Relaxed structures from a DFT study of the reaction O-GeH3* + NH3 → O-GeH2(NH2)* + H2 (co-reactant's ligand exchange; following O-H* + Ge2H6 → O-GeH3* + GeH4; the grafted Ge is bonded to one O of the surface; GeH3 = germyl) on α-cristobalite SiO2(101) with 4.9 single silanols per nm²

They can include metastable forms, forms that only their symmetry keeps from distorting, and reference structures, such as a clean host or a free molecule. Many lattices were held, and may come from another functional. Learned potentials proposed many of the starting structures, and made any amorphous part.

A slab (1 Ge, 21 H, 1 N, 64 O and 32 Si atoms), relaxed in r2SCAN+rVV10 with the first 40 atoms held:
119
Lattice="12.8567 0 0 -2.0524 12.6918 0 0 0 25" pbc="T T F"
H 7.08 2.814 6
H 3.353 5.987 6
H -0.375 9.16 6
H 8.755 12.333 6
H 1.73 0.184 6.474
H 10.859 3.357 6.474
H 7.132 6.53 6.474
H 3.405 9.703 6.474
O 5.86 1.102 7.332
O 2.133 4.275 7.332
O 11.262 7.448 7.332
O 7.535 10.621 7.332
Si 6.589 2.542 7.355
Si 2.862 5.715 7.355
Si -0.866 8.888 7.355
Si 8.264 12.061 7.355
Si 2.254 0.294 7.843
O 9.266 0.518 7.774
Si 11.383 3.467 7.843
O 5.539 3.691 7.774
Si 7.656 6.64 7.843
O 1.812 6.864 7.774
Si 3.929 9.813 7.843
O 10.942 10.037 7.774
O 0 2.816 7.898
O 9.129 5.989 7.898
O 5.402 9.162 7.898
O 1.675 12.335 7.898
Si 5.232 0.017 8.345
O 2.383 1.84 8.29
Si 1.505 3.19 8.345
O 11.512 5.013 8.29
Si 10.634 6.363 8.345
O 7.785 8.186 8.29
Si 6.907 9.536 8.345
O 4.058 11.358 8.29
O 7.806 2.577 8.414
O 4.078 5.75 8.414
O 0.351 8.923 8.414
O 9.48 12.096 8.414
Si 10.776 11.238 8.846
Si 9.11 1.72 8.855
O 10.408 2.679 8.865
Si 5.378 4.893 8.857
O 6.681 5.848 8.864
Si 1.65 8.065 8.854
O 2.954 9.02 8.866
O -0.773 12.187 8.869
O 5.232 0.627 9.843
O 1.527 3.844 9.815
O 10.669 7.013 9.819
O 6.94 10.179 9.822
O 10.523 10.656 10.331
O 8.95 1.152 10.36
O 5.196 4.334 10.364
O 1.455 7.493 10.353
O 0.128 2.137 11.236
O 9.209 5.333 11.206
O 5.467 8.516 11.218
Si 4.6 0.418 11.317
Si 0.873 3.578 11.259
Si 9.991 6.752 11.251
Si 6.264 9.927 11.258
O 1.751 11.698 11.342
O -0.179 4.761 11.593
O 8.961 7.949 11.585
O 5.255 11.141 11.592
O 3.608 1.645 11.657
Si 9.43 1.371 11.894
Si 5.668 4.547 11.902
Si 1.923 7.693 11.892
Si 11.04 10.832 11.85
O -0.352 10.177 12.005
O 7.145 3.941 12.148
O 3.402 7.094 12.128
O 10.905 0.775 12.165
O 9.527 2.938 12.273
O 5.787 6.117 12.28
O 2.024 9.252 12.3
O -1.66 12.387 12.259
O 5.794 0.43 12.415
Si 12.468 1.106 12.385
O 2.036 3.638 12.372
Si 8.694 4.316 12.365
O 11.144 6.765 12.387
Si 4.943 7.489 12.366
O 7.419 9.932 12.391
Si 1.16 10.616 12.394
Si -0.396 5.89 12.736
Si 8.735 9.06 12.742
O 8.377 0.585 12.834
Si 3.344 2.777 12.8
O 0.879 6.881 12.829
O 10.009 10.056 12.833
Si 5.07 12.258 12.752
O 4.631 3.769 12.863
O -0.104 1.776 13.843
O 8.935 5.034 13.815
O 5.146 8.214 13.818
O 1.255 11.247 13.873
H 0.83 1.797 14.12
H 9.847 4.993 14.14
O 2.955 2.13 14.22
O -0.757 5.175 14.157
H 8.694 7.404 14.247
H 6.053 8.209 14.158
O 8.402 8.321 14.156
H 4.831 10.577 14.201
O 4.882 11.542 14.199
H -0.35 4.319 14.336
H 3.668 1.62 14.744
H 5.165 0.002 15.08
H -0.605 9.773 15.127
Ge 0.187 11.064 15.297
H -0.706 12.296 15.35
N 4.882 0.864 15.544
H 5.699 1.467 15.537
H 4.698 0.637 16.515
H 1.133 11 16.491

A slab (1 Ge, 21 H, 1 N, 64 O and 32 Si atoms), relaxed in r2SCAN+rVV10 with the first 40 atoms held:
119
Lattice="12.8567 0 0 -2.0524 12.6918 0 0 0 25" pbc="T T F"
H 7.08 2.814 6
H 3.353 5.987 6
H -0.375 9.16 6
H 8.755 12.333 6
H 1.73 0.184 6.474
H 10.859 3.357 6.474
H 7.132 6.53 6.474
H 3.405 9.703 6.474
O 5.86 1.102 7.332
O 2.133 4.275 7.332
O 11.262 7.448 7.332
O 7.535 10.621 7.332
Si 6.589 2.542 7.355
Si 2.862 5.715 7.355
Si -0.866 8.888 7.355
Si 8.264 12.061 7.355
Si 2.254 0.294 7.843
O 9.266 0.518 7.774
Si 11.383 3.467 7.843
O 5.539 3.691 7.774
Si 7.656 6.64 7.843
O 1.812 6.864 7.774
Si 3.929 9.813 7.843
O 10.942 10.037 7.774
O 0 2.816 7.898
O 9.129 5.989 7.898
O 5.402 9.162 7.898
O 1.675 12.335 7.898
Si 5.232 0.017 8.345
O 2.383 1.84 8.29
Si 1.505 3.19 8.345
O 11.512 5.013 8.29
Si 10.634 6.363 8.345
O 7.785 8.186 8.29
Si 6.907 9.536 8.345
O 4.058 11.358 8.29
O 7.806 2.577 8.414
O 4.078 5.75 8.414
O 0.351 8.923 8.414
O 9.48 12.096 8.414
Si 10.773 11.237 8.848
Si 9.109 1.72 8.853
O 10.409 2.677 8.866
Si 5.379 4.893 8.855
O 6.681 5.848 8.866
Si 1.651 8.067 8.857
O 2.956 9.02 8.866
O -0.774 12.185 8.869
O 5.244 0.633 9.84
O 1.532 3.827 9.825
O 10.674 7.009 9.82
O 6.938 10.176 9.825
O 10.498 10.651 10.326
O 8.937 1.149 10.355
O 5.193 4.327 10.358
O 1.463 7.512 10.365
O 0.132 2.114 11.24
O 9.224 5.312 11.199
O 5.484 8.497 11.226
Si 4.598 0.387 11.301
Si 0.884 3.55 11.273
Si 9.999 6.734 11.251
Si 6.276 9.911 11.265
O 1.762 11.66 11.279
O -0.16 4.738 11.614
O 8.962 7.922 11.591
O 5.259 11.114 11.616
O 3.595 1.6 11.659
Si 11.042 10.81 11.839
Si 9.427 1.356 11.887
Si 5.674 4.528 11.893
Si 1.927 7.697 11.908
O -0.347 10.153 11.928
O 10.897 0.743 12.136
O 7.153 3.926 12.128
O 3.408 7.102 12.145
O 9.534 2.92 12.278
O 5.785 6.094 12.286
O -1.661 12.363 12.253
O 5.778 0.399 12.413
Si 12.457 1.075 12.376
O 2.044 3.592 12.395
Si 8.701 4.298 12.358
O 11.153 6.745 12.386
Si 4.956 7.475 12.376
O 2.019 9.25 12.353
O 7.435 9.918 12.395
Si 1.143 10.612 12.356
Si -0.386 5.876 12.746
Si 8.747 9.039 12.745
O 8.37 0.574 12.827
Si 3.363 2.737 12.799
O 4.64 3.736 12.846
O 0.888 6.868 12.835
O 10.028 10.024 12.832
Si 5.064 12.249 12.754
O -0.152 1.74 13.843
O 8.931 5.021 13.807
O 5.18 8.191 13.829
O 1.131 11.328 13.789
H 9.841 4.974 14.141
H 0.767 1.741 14.154
O 3.008 2.097 14.235
O -0.749 5.178 14.174
H 8.697 7.38 14.243
H 6.091 8.161 14.159
O 8.404 8.297 14.157
O 4.845 11.553 14.212
H 4.968 10.596 14.257
H -0.323 4.337 14.38
H 3.618 1.445 14.687
H 5.504 0.235 15.391
Ge 1.688 11.307 15.463
N 4.521 0.278 15.65
H 2.639 10.128 15.632
H 1.447 3.374 15.977
H 0.449 11.282 16.348
H 0.847 3.442 16.414
H 4.46 0.631 16.599

A slab (1 Ge, 21 H, 1 N, 64 O and 32 Si atoms), relaxed in r2SCAN+rVV10 with the first 40 atoms held:
119
Lattice="12.8567 0 0 -2.0524 12.6918 0 0 0 25" pbc="T T F"
H 7.08 2.814 6
H 3.353 5.987 6
H -0.375 9.16 6
H 8.755 12.333 6
H 1.73 0.184 6.474
H 10.859 3.357 6.474
H 7.132 6.53 6.474
H 3.405 9.703 6.474
O 5.86 1.102 7.332
O 2.133 4.275 7.332
O 11.262 7.448 7.332
O 7.535 10.621 7.332
Si 6.589 2.542 7.355
Si 2.862 5.715 7.355
Si -0.866 8.888 7.355
Si 8.264 12.061 7.355
Si 2.254 0.294 7.843
O 9.266 0.518 7.774
Si 11.383 3.467 7.843
O 5.539 3.691 7.774
Si 7.656 6.64 7.843
O 1.812 6.864 7.774
Si 3.929 9.813 7.843
O 10.942 10.037 7.774
O 0 2.816 7.898
O 9.129 5.989 7.898
O 5.402 9.162 7.898
O 1.675 12.335 7.898
Si 5.232 0.017 8.345
O 2.383 1.84 8.29
Si 1.505 3.19 8.345
O 11.512 5.013 8.29
Si 10.634 6.363 8.345
O 7.785 8.186 8.29
Si 6.907 9.536 8.345
O 4.058 11.358 8.29
O 7.806 2.577 8.414
O 4.078 5.75 8.414
O 0.351 8.923 8.414
O 9.48 12.096 8.414
Si 10.777 11.238 8.848
Si 9.109 1.72 8.853
O 10.408 2.678 8.865
Si 5.379 4.893 8.856
O 6.681 5.849 8.865
Si 1.65 8.065 8.854
O 2.955 9.02 8.867
O -0.773 12.189 8.869
O 5.232 0.633 9.84
O 1.529 3.844 9.816
O 10.668 7.011 9.82
O 6.932 10.179 9.823
O 10.538 10.653 10.335
O 8.944 1.151 10.358
O 5.195 4.33 10.361
O 1.45 7.494 10.353
O 0.102 2.15 11.226
O 9.188 5.349 11.212
O 5.46 8.521 11.228
Si 4.59 0.421 11.309
Si 0.863 3.582 11.255
Si 9.983 6.761 11.252
Si 6.257 9.932 11.262
O 1.744 11.699 11.324
O 3.595 1.648 11.641
O -0.178 4.776 11.583
O 8.965 7.968 11.581
O 5.247 11.146 11.598
Si 9.42 1.379 11.891
Si 5.66 4.548 11.899
Si 1.917 7.699 11.891
Si 11.041 10.844 11.859
O -0.353 10.194 12.046
O 3.393 7.092 12.128
O 10.89 0.778 12.168
O 7.134 3.94 12.16
O -1.666 12.406 12.242
O 9.521 2.948 12.262
O 5.779 6.117 12.276
O 2.024 9.258 12.292
O 5.783 0.435 12.407
Si 12.452 1.117 12.376
O 2.017 3.624 12.38
Si 8.684 4.322 12.367
O 11.133 6.766 12.391
Si 4.933 7.489 12.37
O 7.414 9.94 12.393
Si 1.169 10.629 12.398
Si -0.401 5.896 12.734
Si 8.733 9.074 12.743
O 8.36 0.605 12.833
Si 3.334 2.771 12.794
O 0.869 6.894 12.831
O 10.001 10.076 12.838
Si 5.061 12.269 12.752
O 4.617 3.769 12.857
O -0.122 1.79 13.835
O 8.926 5.028 13.822
O 5.127 8.2 13.828
O 1.31 11.274 13.865
H 0.805 1.786 14.128
H 9.841 4.994 14.142
O -0.755 5.168 14.15
O 2.981 2.112 14.218
H 8.694 7.41 14.241
H 6.036 8.225 14.161
O 8.401 8.327 14.152
H 4.743 10.616 14.219
O 4.891 11.57 14.209
H -0.366 4.298 14.306
H 3.77 1.725 14.74
H 5.894 1.849 15.012
H -1.022 11.857 15.049
H 5.454 0.291 15.169
Ge 0.299 11.156 15.337
N 5.187 1.241 15.417
H 0.109 9.675 15.65
H 5.268 1.329 16.424
H 1.112 11.869 16.408

A slab (1 Ge, 21 H, 1 N, 64 O and 32 Si atoms), relaxed in r2SCAN+rVV10 with the first 40 atoms held:
119
Lattice="12.8567 0 0 -2.0524 12.6918 0 0 0 25" pbc="T T F"
H 7.08 2.814 6
H 3.353 5.987 6
H -0.375 9.16 6
H 8.755 12.333 6
H 1.73 0.184 6.474
H 10.859 3.357 6.474
H 7.132 6.53 6.474
H 3.405 9.703 6.474
O 5.86 1.102 7.332
O 2.133 4.275 7.332
O 11.262 7.448 7.332
O 7.535 10.621 7.332
Si 6.589 2.542 7.355
Si 2.862 5.715 7.355
Si -0.866 8.888 7.355
Si 8.264 12.061 7.355
Si 2.254 0.294 7.843
O 9.266 0.518 7.774
Si 11.383 3.467 7.843
O 5.539 3.691 7.774
Si 7.656 6.64 7.843
O 1.812 6.864 7.774
Si 3.929 9.813 7.843
O 10.942 10.037 7.774
O 0 2.816 7.898
O 9.129 5.989 7.898
O 5.402 9.162 7.898
O 1.675 12.335 7.898
Si 5.232 0.017 8.345
O 2.383 1.84 8.29
Si 1.505 3.19 8.345
O 11.512 5.013 8.29
Si 10.634 6.363 8.345
O 7.785 8.186 8.29
Si 6.907 9.536 8.345
O 4.058 11.358 8.29
O 7.806 2.577 8.414
O 4.078 5.75 8.414
O 0.351 8.923 8.414
O 9.48 12.096 8.414
Si 5.373 4.893 8.848
Si 9.107 1.721 8.857
O 10.41 2.675 8.865
O 6.682 5.84 8.868
Si 1.654 8.067 8.853
O 2.955 9.023 8.866
Si 10.776 11.237 8.854
O -0.773 12.188 8.867
O 5.277 0.633 9.836
O 1.531 3.83 9.826
O 10.675 6.981 9.834
O 6.939 10.176 9.823
O 5.109 4.331 10.339
O 10.542 10.668 10.347
O 8.923 1.174 10.366
O 1.485 7.5 10.358
O 0.136 2.11 11.231
O 5.531 8.455 11.219
Si 4.627 0.372 11.285
Si 0.89 3.544 11.273
O 9.225 5.315 11.264
Si 10.024 6.727 11.285
Si 6.291 9.89 11.268
O 1.758 11.665 11.253
O 3.612 1.586 11.613
O -0.15 4.725 11.642
O 9.008 7.933 11.619
O 5.253 11.074 11.625
Si 9.399 1.355 11.906
O 7.124 3.833 11.945
Si 5.655 4.486 11.852
Si 1.967 7.697 11.892
Si 11.058 10.831 11.873
O -0.324 10.194 12.017
O 10.882 0.755 12.121
O 3.445 7.094 12.139
O 5.813 6.04 12.287
O 2.055 9.254 12.317
O -1.668 12.389 12.293
O 5.779 0.366 12.419
Si 12.433 1.094 12.374
O 9.492 2.909 12.354
O 2.059 3.572 12.39
Si 8.626 4.268 12.354
O 11.191 6.725 12.409
Si 5.001 7.438 12.372
O 7.45 9.899 12.392
Si 1.195 10.625 12.361
O 8.364 0.531 12.83
Si 3.374 2.706 12.755
O 4.643 3.706 12.845
Si -0.331 5.877 12.767
O 0.922 6.895 12.828
Si 8.766 9.04 12.787
Si 5.058 12.202 12.777
O 10.046 10.037 12.855
O -0.215 1.804 13.83
O 8.712 4.923 13.841
O 5.243 8.14 13.828
O 1.338 11.334 13.808
H 8.367 5.819 13.937
H 6.163 8.146 14.138
H 0.697 1.826 14.154
O 3.029 1.977 14.172
O -0.517 5.217 14.242
O 8.412 8.313 14.182
O 4.841 11.493 14.219
H 3.397 1.092 14.289
H -0.644 4.26 14.274
H 5.005 10.543 14.256
H 9.129 7.856 14.757
H 10.729 6.348 15.155
H 2.788 9.561 15.244
Ge 1.699 10.609 15.412
N 10.16 7.012 15.681
H 0.39 9.99 15.901
H 10.801 7.618 16.184
H 2.116 11.794 16.267
H 9.659 6.471 16.378

A slab (1 Ge, 21 H, 1 N, 64 O and 32 Si atoms), relaxed in r2SCAN+rVV10 with the first 40 atoms held:
119
Lattice="12.8567 0 0 -2.0524 12.6918 0 0 0 25" pbc="T T F"
H 7.08 2.814 6
H 3.353 5.987 6
H -0.375 9.16 6
H 8.755 12.333 6
H 1.73 0.184 6.474
H 10.859 3.357 6.474
H 7.132 6.53 6.474
H 3.405 9.703 6.474
O 5.86 1.102 7.332
O 2.133 4.275 7.332
O 11.262 7.448 7.332
O 7.535 10.621 7.332
Si 6.589 2.542 7.355
Si 2.862 5.715 7.355
Si -0.866 8.888 7.355
Si 8.264 12.061 7.355
Si 2.254 0.294 7.843
O 9.266 0.518 7.774
Si 11.383 3.467 7.843
O 5.539 3.691 7.774
Si 7.656 6.64 7.843
O 1.812 6.864 7.774
Si 3.929 9.813 7.843
O 10.942 10.037 7.774
O 0 2.816 7.898
O 9.129 5.989 7.898
O 5.402 9.162 7.898
O 1.675 12.335 7.898
Si 5.232 0.017 8.345
O 2.383 1.84 8.29
Si 1.505 3.19 8.345
O 11.512 5.013 8.29
Si 10.634 6.363 8.345
O 7.785 8.186 8.29
Si 6.907 9.536 8.345
O 4.058 11.358 8.29
O 7.806 2.577 8.414
O 4.078 5.75 8.414
O 0.351 8.923 8.414
O 9.48 12.096 8.414
Si 10.778 11.24 8.846
Si 9.107 1.72 8.857
O 10.41 2.674 8.866
Si 5.378 4.897 8.863
O 6.685 5.844 8.864
Si 1.644 8.065 8.851
O 2.954 9.013 8.87
O -0.772 12.19 8.868
O 5.269 0.628 9.839
O 1.545 3.831 9.823
O 10.69 7.004 9.819
O 6.951 10.133 9.846
O 1.367 7.499 10.337
O 10.54 10.67 10.335
O 8.925 1.16 10.364
O 5.185 4.38 10.386
O 0.123 2.114 11.208
O 9.231 5.306 11.197
Si 10.012 6.725 11.246
Si 4.632 0.36 11.294
Si 0.881 3.545 11.259
O 5.492 8.459 11.262
Si 6.292 9.862 11.294
O 1.779 11.643 11.271
O 3.615 1.571 11.631
O -0.163 4.725 11.607
O 8.985 7.925 11.57
O 5.292 11.093 11.613
Si 9.405 1.36 11.9
Si 5.645 4.571 11.934
O 3.37 7.009 11.945
Si 1.9 7.649 11.857
Si 11.062 10.846 11.853
O -0.331 10.191 12.002
O 10.886 0.763 12.136
O 7.13 3.974 12.149
O 9.493 2.922 12.308
O 2.019 9.199 12.31
O -1.654 12.401 12.274
O 5.794 0.356 12.418
Si 12.443 1.102 12.363
O 2.038 3.561 12.389
Si 8.684 4.317 12.368
O 5.721 6.11 12.421
O 11.16 6.733 12.384
Si 4.849 7.483 12.405
O 7.44 9.843 12.445
Si 1.195 10.591 12.356
Si -0.389 5.855 12.747
Si 8.802 9.021 12.749
O 8.374 0.555 12.848
Si 3.363 2.708 12.756
O 0.887 6.843 12.838
O 10.028 10.071 12.822
Si 5.085 12.207 12.773
O 4.621 3.714 12.854
O -0.169 1.812 13.815
O 8.924 5.067 13.803
O 4.742 8.261 13.8
O 1.341 11.281 13.814
H 0.749 1.79 14.129
H 9.834 5.031 14.136
H 8.685 7.279 14.133
H 4.633 10.542 14.133
O 3.003 1.986 14.176
O -0.75 5.13 14.162
O 8.707 8.246 14.179
O 4.935 11.46 14.21
H 3.404 1.12 14.322
H -0.437 4.223 14.277
H 5.424 8.469 14.538
Ge 1.384 10.448 15.408
H 7.294 8.824 15.485
H 0.188 9.503 15.462
H 2.71 9.706 15.508
N 6.332 9.073 15.712
H 6.264 10.086 15.685
H 1.27 11.587 16.411
H 6.132 8.77 16.658

A slab (1 Ge, 21 H, 1 N, 64 O and 32 Si atoms), relaxed in r2SCAN+rVV10 with the first 40 atoms held:
119
Lattice="12.8567 0 0 -2.0524 12.6918 0 0 0 25" pbc="T T F"
H 7.08 2.814 6
H 3.353 5.987 6
H -0.375 9.16 6
H 8.755 12.333 6
H 1.73 0.184 6.474
H 10.859 3.357 6.474
H 7.132 6.53 6.474
H 3.405 9.703 6.474
O 5.86 1.102 7.332
O 2.133 4.275 7.332
O 11.262 7.448 7.332
O 7.535 10.621 7.332
Si 6.589 2.542 7.355
Si 2.862 5.715 7.355
Si -0.866 8.888 7.355
Si 8.264 12.061 7.355
Si 2.254 0.294 7.843
O 9.266 0.518 7.774
Si 11.383 3.467 7.843
O 5.539 3.691 7.774
Si 7.656 6.64 7.843
O 1.812 6.864 7.774
Si 3.929 9.813 7.843
O 10.942 10.037 7.774
O 0 2.816 7.898
O 9.129 5.989 7.898
O 5.402 9.162 7.898
O 1.675 12.335 7.898
Si 5.232 0.017 8.345
O 2.383 1.84 8.29
Si 1.505 3.19 8.345
O 11.512 5.013 8.29
Si 10.634 6.363 8.345
O 7.785 8.186 8.29
Si 6.907 9.536 8.345
O 4.058 11.358 8.29
O 7.806 2.577 8.414
O 4.078 5.75 8.414
O 0.351 8.923 8.414
O 9.48 12.096 8.414
Si 10.778 11.239 8.845
Si 9.108 1.719 8.853
O 10.408 2.677 8.865
Si 5.378 4.895 8.857
O 6.683 5.847 8.866
Si 1.647 8.066 8.851
O 2.955 9.016 8.869
O -0.774 12.192 8.868
O 5.271 0.623 9.843
O 1.538 3.832 9.824
O 10.643 7.01 9.825
O 6.953 10.161 9.828
O 1.406 7.498 10.344
O 10.556 10.654 10.332
O 8.94 1.14 10.353
O 5.182 4.35 10.367
O 0.089 2.151 11.225
Si 4.625 0.368 11.299
Si 0.874 3.568 11.264
O 9.221 5.333 11.252
Si 9.996 6.754 11.277
O 5.473 8.524 11.263
Si 6.281 9.93 11.271
O 1.756 11.66 11.271
O 3.622 1.594 11.625
O -0.149 4.766 11.612
O 8.972 7.948 11.647
O 5.279 11.156 11.57
Si 11.084 10.856 11.846
Si 9.416 1.353 11.887
Si 5.663 4.547 11.905
Si 1.927 7.668 11.866
O 3.4 7.033 12.003
O -0.317 10.189 12.023
O 7.135 3.926 12.121
O 10.89 0.739 12.153
O -1.624 12.421 12.223
O 9.52 2.919 12.263
O 5.768 6.105 12.333
O 2.057 9.223 12.299
O 5.765 0.35 12.448
Si 12.446 1.102 12.362
O 2.033 3.569 12.393
Si 8.681 4.295 12.382
O 11.175 6.774 12.383
Si 4.912 7.474 12.371
O 7.441 9.932 12.402
Si 1.208 10.602 12.372
O 8.375 0.568 12.839
Si 3.367 2.727 12.753
O 4.621 3.741 12.847
Si -0.378 5.896 12.752
O 0.906 6.877 12.843
Si 8.783 9.1 12.771
O 10.031 10.124 12.83
Si 5.072 12.22 12.787
O -0.165 1.76 13.836
O 1.364 11.279 13.828
O 8.857 4.964 13.853
O 5.068 8.115 13.854
H 4.876 9.055 13.975
H 0.756 1.751 14.139
O 3.014 2.014 14.179
H 9.764 5.065 14.175
O -0.737 5.187 14.174
O 4.923 11.437 14.187
H -0.374 4.308 14.335
O 8.65 8.482 14.269
H 3.476 1.188 14.367
H 8.156 7.659 14.359
H 5.793 11.334 14.715
H 7.886 11.798 14.843
H 2.778 9.44 15.214
H 7.67 10.236 15.264
Ge 1.769 10.558 15.424
N 7.29 11.174 15.38
H 0.454 10.038 15.999
H 2.319 11.725 16.23
H 7.395 11.429 16.356

A slab (1 Ge, 18 H, 64 O and 32 Si atoms), relaxed in r2SCAN+rVV10 with the first 40 atoms held:
115
Lattice="12.8567 0 0 -2.0524 12.6918 0 0 0 25" pbc="T T F"
H 7.08 2.814 6
H 3.353 5.987 6
H -0.375 9.16 6
H 8.755 12.333 6
H 1.73 0.184 6.474
H 10.859 3.357 6.474
H 7.132 6.53 6.474
H 3.405 9.703 6.474
O 5.86 1.102 7.332
O 2.133 4.275 7.332
O 11.262 7.448 7.332
O 7.535 10.621 7.332
Si 6.589 2.542 7.355
Si 2.862 5.715 7.355
Si -0.866 8.888 7.355
Si 8.264 12.061 7.355
Si 2.254 0.294 7.843
O 9.266 0.518 7.774
Si 11.383 3.467 7.843
O 5.539 3.691 7.774
Si 7.656 6.64 7.843
O 1.812 6.864 7.774
Si 3.929 9.813 7.843
O 10.942 10.037 7.774
O 0 2.816 7.898
O 9.129 5.989 7.898
O 5.402 9.162 7.898
O 1.675 12.335 7.898
Si 5.232 0.017 8.345
O 2.383 1.84 8.29
Si 1.505 3.19 8.345
O 11.512 5.013 8.29
Si 10.634 6.363 8.345
O 7.785 8.186 8.29
Si 6.907 9.536 8.345
O 4.058 11.358 8.29
O 7.806 2.577 8.414
O 4.078 5.75 8.414
O 0.351 8.923 8.414
O 9.48 12.096 8.414
Si 10.774 11.238 8.847
Si 9.108 1.72 8.854
O 10.409 2.676 8.865
Si 5.379 4.894 8.854
O 6.682 5.849 8.866
Si 1.65 8.066 8.855
O 2.955 9.02 8.868
O -0.773 12.186 8.87
O 5.258 0.62 9.844
O 1.535 3.827 9.827
O 10.673 7.013 9.819
O 6.927 10.18 9.823
O 10.514 10.655 10.33
O 8.935 1.152 10.356
O 5.193 4.329 10.357
O 1.449 7.499 10.356
O 0.122 2.121 11.235
O 9.213 5.331 11.203
O 5.468 8.52 11.235
Si 4.621 0.39 11.308
Si 0.875 3.556 11.269
Si 9.995 6.749 11.251
Si 6.262 9.935 11.269
O 1.757 11.68 11.32
O 3.619 1.62 11.625
O -0.163 4.746 11.613
O 8.967 7.945 11.589
O 5.254 11.146 11.616
Si 11.038 10.823 11.848
Si 9.418 1.369 11.889
Si 5.676 4.547 11.889
Si 1.922 7.69 11.895
O -0.352 10.164 11.978
O 10.889 0.751 12.135
O 7.149 3.935 12.131
O 3.401 7.086 12.116
O 9.538 2.937 12.264
O 5.788 6.112 12.274
O 2.018 9.246 12.321
O -1.661 12.379 12.258
O 5.778 0.403 12.438
Si 12.445 1.086 12.373
O 2.033 3.586 12.4
Si 8.698 4.31 12.36
O 11.152 6.757 12.383
Si 4.94 7.484 12.372
O 7.43 9.933 12.388
Si 1.153 10.613 12.379
Si -0.392 5.884 12.745
Si 8.738 9.056 12.747
O 8.362 0.606 12.837
Si 3.372 2.751 12.757
O 4.628 3.764 12.842
O 0.885 6.873 12.835
O 10.017 10.047 12.838
Si 5.073 12.257 12.791
O -0.163 1.76 13.838
O 8.926 5.029 13.81
O 5.118 8.182 13.835
O 1.203 11.277 13.85
H 0.754 1.741 14.151
O 3.03 2.048 14.19
H 9.829 4.977 14.156
O -0.756 5.179 14.17
H 8.686 7.395 14.246
H 6.021 8.211 14.182
O 8.407 8.316 14.159
O 4.955 11.553 14.241
H -0.369 4.314 14.348
H 4.746 10.612 14.259
H 3.567 1.287 14.435
H 0.151 9.173 15.148
Ge 0.306 10.683 15.294
H -1.037 11.402 15.289
H 1.177 11.075 16.477

A slab (1 Ge, 19 H, 1 N, 64 O and 32 Si atoms), relaxed in r2SCAN+rVV10 with the first 40 atoms held:
117
Lattice="12.8567 0 0 -2.0524 12.6918 0 0 0 25" pbc="T T F"
H 7.08 2.814 6
H 3.353 5.987 6
H -0.375 9.16 6
H 8.755 12.333 6
H 1.73 0.184 6.474
H 10.859 3.357 6.474
H 7.132 6.53 6.474
H 3.405 9.703 6.474
O 5.86 1.102 7.332
O 2.133 4.275 7.332
O 11.262 7.448 7.332
O 7.535 10.621 7.332
Si 6.589 2.542 7.355
Si 2.862 5.715 7.355
Si -0.866 8.888 7.355
Si 8.264 12.061 7.355
Si 2.254 0.294 7.843
O 9.266 0.518 7.774
Si 11.383 3.467 7.843
O 5.539 3.691 7.774
Si 7.656 6.64 7.843
O 1.812 6.864 7.774
Si 3.929 9.813 7.843
O 10.942 10.037 7.774
O 0 2.816 7.898
O 9.129 5.989 7.898
O 5.402 9.162 7.898
O 1.675 12.335 7.898
Si 5.232 0.017 8.345
O 2.383 1.84 8.29
Si 1.505 3.19 8.345
O 11.512 5.013 8.29
Si 10.634 6.363 8.345
O 7.785 8.186 8.29
Si 6.907 9.536 8.345
O 4.058 11.358 8.29
O 7.806 2.577 8.414
O 4.078 5.75 8.414
O 0.351 8.923 8.414
O 9.48 12.096 8.414
Si 10.773 11.237 8.848
Si 9.109 1.72 8.853
O 10.409 2.678 8.865
Si 5.378 4.893 8.856
O 6.681 5.848 8.866
Si 1.651 8.067 8.857
O 2.956 9.02 8.867
O -0.773 12.185 8.869
O 5.239 0.63 9.842
O 1.537 3.833 9.821
O 10.673 7.01 9.82
O 6.938 10.177 9.823
O 10.499 10.657 10.329
O 8.945 1.15 10.357
O 5.19 4.329 10.359
O 1.461 7.51 10.364
O 0.133 2.119 11.229
O 9.215 5.321 11.203
O 5.48 8.502 11.223
Si 4.596 0.393 11.306
Si 0.882 3.557 11.263
Si 9.996 6.74 11.252
Si 6.272 9.916 11.261
O 1.756 11.668 11.296
O -0.166 4.744 11.596
O 8.964 7.933 11.59
O 5.255 11.121 11.605
O 3.597 1.61 11.66
Si 11.039 10.819 11.844
Si 9.429 1.364 11.889
Si 5.667 4.533 11.896
Si 1.923 7.697 11.907
O -0.352 10.159 11.936
O 7.146 3.93 12.134
O 3.405 7.104 12.143
O 10.901 0.762 12.154
O 9.528 2.929 12.279
O 5.781 6.1 12.286
O 2.015 9.251 12.347
O -1.662 12.373 12.256
O 5.78 0.404 12.416
Si 12.464 1.089 12.377
O 2.039 3.604 12.387
Si 8.693 4.306 12.362
O 11.15 6.746 12.386
Si 4.952 7.481 12.375
O 7.43 9.927 12.391
Si 1.139 10.613 12.366
Si -0.389 5.872 12.738
Si 8.742 9.049 12.745
Si 5.067 12.252 12.749
O 8.372 0.578 12.825
Si 3.354 2.746 12.8
O 0.882 6.868 12.833
O 10.021 10.035 12.835
O 4.632 3.745 12.852
O -0.121 1.77 13.833
O 8.924 5.028 13.811
O 5.176 8.202 13.825
O 1.124 11.31 13.808
H 0.806 1.764 14.128
H 9.834 4.983 14.145
O 2.983 2.103 14.231
O -0.745 5.15 14.156
H 6.088 8.175 14.156
O 8.39 8.309 14.154
H 4.957 10.59 14.24
O 4.856 11.55 14.204
H -0.378 4.269 14.302
H 8.691 7.395 14.25
H 3.592 1.452 14.686
H 5.501 0.267 15.335
Ge 1.726 11.305 15.467
N 4.527 0.295 15.627
H 2.707 10.148 15.612
H 0.514 11.251 16.387
H 4.498 0.642 16.58
